We ran PBE0-D3(BJ) on the gas-phase reaction BrF3 → BrF2 + F and found that its Br-F bond length to the leaving ligand in the reactant is 1.810 Å, its overall Wiberg-Mayer bond order between the leaving ligand and the rest of the complex is 0.57, its relaxed force constant of the cleaved bond, before cleavage is 323 N/m, its q_Bader(LG), reactant (LG = leaving group) is -0.57 e and its De to unrelaxed fragments is 322 kJ/mol.